DFT results

Formula & Symmetry & System & Method & Work function [eV] \\
\hline
TiTaSi (101) surface & P4/nmm & film thickness 9.6 Å & MVS & 3.31 \\
L12 Ag$_3$In (311) surface & - & film thickness 6.2 Å & WC & 4.06 \\